First-principles data

Substitutional Zn in C (Fd-3m, cubic) (charge +1, spin 3/2, about Td symmetry, nucleus: C with 3 C at 1.50 Å and 1 Zn at 1.82 Å, with the most spin, mean of 4 alike) was studied in DD-PBE0 on HSE06 geometries, where its A_iso(¹³C) equals 15.3 MHz, its ¹³C anisotropic hyperfine parameter b (A∥ = a + 2b) equals 15.3 MHz and its local spin population from Voronoi analysis equals 0.377 electrons.
Within PBEsol on HSE06 geometries, B on Si's site next to Ga on Si's site in 4H-SiC (P63mc) (4H polytype, charge -1, spin 1/2, on the hexagonal site of Si and the hexagonal site of Si, about C1 symmetry, nucleus: C with 4 Si at 1.88 to 1.89 Å, 2.96 Å from the atom with the most spin) is found to have an A_iso(¹³C) of 5.15 MHz, a ¹³C anisotropic hyperfine parameter b (A∥ = a + 2b) of 6.20 MHz and a local spin population from Voronoi analysis of 0.056 electrons.